Calculated properties

At the r2SCAN+rVV10 level, an adsorbed Rh cluster of 6 atoms on alpha-cristobalite SiO2 (101) having 4.9 NH2 sites per nm² (lowest total energy among the structures sampled, no cluster-surface reaction) (remark: this method missed its lab check; may include a change of the surface itself; the surface is metastable, as it has a lower form) shows a binding energy per atom against isolated adatoms (positive if bound) of 1.08 eV, an energy to detach one atom as an isolated adatom of 1.85 eV, an energy per atom relative to the bulk metal of 2.48 eV and a binding energy per atom against free atoms (positive if bound) of 3.31 eV.
At the rev-vdW-DF2 level, a 4-atom antimony cluster supported on β-Si3N4(10-10) bearing 4.5 NH2 and 4.5 NH per square nanometre (lowest total energy among the structures sampled, no cluster-surface reaction) (remark: the same calculation in r2SCAN+rVV10 missed its lab check) shows a binding energy per atom against isolated adatoms (positive if bound) of 2.02 eV, an energy to detach one atom as an isolated adatom of 2.94 eV, a binding energy per atom against free atoms (positive if bound) of 2.59 eV and an energy to split into adsorbed clusters of 2 and 2 atoms of 2.26 eV.
According to RPBE, a 2-atom W cluster on the bare RuAl(110) surface (lowest total energy among the structures sampled, no cluster-surface reaction) (remark: the same calculation in r2SCAN+rVV10 missed its lab check) has a binding energy per atom against isolated adatoms (positive if bound) of 0.20 eV, an energy to detach one atom as an isolated adatom of 0.40 eV, an energy per atom relative to the bulk metal of 1.75 eV and a binding energy per atom against free atoms (positive if bound) of 5.90 eV.
At the r2SCAN+rVV10 level, a Co cluster of 6 atoms on the Si(111) surface, each top Si site bearing a single CH3 (lowest total energy among the structures sampled, no cluster-surface reaction) (remark: this method missed its lab check; may include a change of the surface itself; an atom lies within the surface; the lowest form lies wholly beneath the top layer; a larger cell may hold a lower, longer shape) shows a binding energy per atom against isolated adatoms (positive if bound) of 0.89 eV, an energy to detach one atom as an isolated adatom of 2.08 eV, a binding energy per atom against free atoms (positive if bound) of 4.17 eV, an energy to split into adsorbed clusters of 4 and 2 atoms of 2.86 eV and an energy to split into adsorbed clusters of 3 and 3 atoms of 3.13 eV.
At the HSE06+D3(BJ)//r2SCAN+rVV10 level, the Mg_4 cluster on a 1T-HfS2 monolayer (lowest total energy among the structures sampled, no cluster-surface reaction) (remark: the same calculation in r2SCAN+rVV10 missed its lab check; the program warned about an electronic state) shows a binding energy per atom against isolated adatoms (positive if bound) of 0.04 eV.
According to r2SCAN+rVV10, the Zn_2 cluster on H-terminated 4H-SiC(0001) (one H per top-layer Si atom) (lowest total energy among the structures sampled, no cluster-surface reaction) (remark: this method missed its lab check) has a binding energy per atom against isolated adatoms (positive if bound) of 0.07 eV, an energy to detach one atom as an isolated adatom of 0.14 eV, an energy per atom relative to the bulk metal of 1.53 eV and a binding energy per atom against free atoms (positive if bound) of 0.16 eV.
According to DFT-PBEsol, a 2-atom Ru cluster on Mo(110), with half a layer of O in threefold hollows (2×1) (lowest form found, including any reaction with the surface) (remark: the same calculation in r2SCAN+rVV10 missed its lab check; may include a change of the surface itself; it reacts with the surface, and a lower structure may well be missing) has a binding energy per atom against isolated adatoms (positive if bound) of 0.22 eV.
According to HSE06+D3(BJ)//r2SCAN+rVV10, a 6-atom Pt cluster on monolayer MoTe2 (lowest form found, unreacted with the surface) (remark: the same calculation in r2SCAN+rVV10 missed its lab check; rests on an intact structure that is metastable against reacting with the surface; the program warned about an electronic state) has a binding energy per atom against isolated adatoms (positive if bound) of 0.34 eV, a binding energy per atom against free atoms (positive if bound) of 3.97 eV and an energy to split into adsorbed clusters of 4 and 2 atoms of 0.47 eV.
According to RPBE, a 2-atom Re cluster on the bare RuO2(110) surface (energetically lowest form found, including reactive binding to the surface) (remark: the same calculation in r2SCAN+rVV10 missed its lab check; it reacts with the surface, and a lower structure may well be missing; the slab's magnetism may be an artefact) has a binding energy per atom against isolated adatoms (positive if bound) of -0.04 eV, an energy per atom relative to the bulk metal of 0.60 eV and a binding energy per atom against free atoms (positive if bound) of 6.45 eV.
At the HSE06+D3(BJ)//r2SCAN+rVV10 level, the Mn_2 cluster on a 1T-SnS2 monolayer (energetically lowest form found, including reactive binding to the surface) (remark: the same calculation in r2SCAN+rVV10 missed its lab check; an atom lies within the surface; it reacts with the surface, and a lower structure may well be missing) shows a binding energy per atom against isolated adatoms (positive if bound) of -0.30 eV and a binding energy per atom against free atoms (positive if bound) of 2.73 eV.
According to DFT-PBEsol, a 3-atom Sn cluster on θ-TaN(0001), with a full layer of NH in the places of the next N (lowest form found, unreacted with the surface) (remark: the same calculation in r2SCAN+rVV10 missed its lab check; an idealized termination) has a binding energy per atom against isolated adatoms (positive if bound) of -0.42 eV and an energy to detach one atom as an isolated adatom of -0.39 eV.
According to rev-vdW-DF2, a 5-atom niobium nucleus on the graphene surface (lowest total energy among the structures sampled, no cluster-surface reaction) (remark: the same calculation in r2SCAN+rVV10 missed its lab check) has a binding energy per atom against isolated adatoms (positive if bound) of 3.10 eV, an energy to detach one atom as an isolated adatom of 4.38 eV, an energy per atom relative to the bulk metal of 2.58 eV and an energy to split into adsorbed clusters of 3 and 2 atoms of 4.68 eV.